DD-PBE0 on HSE06 geometries run on MgO (space group Fm-3m), vacancy of Mg next to a vacancy of Mg, charge -2, spin 1, about D2h symmetry finished: total spin population on the Mg atoms = -0.01 electrons, total spin population on the O atoms = 2.01 electrons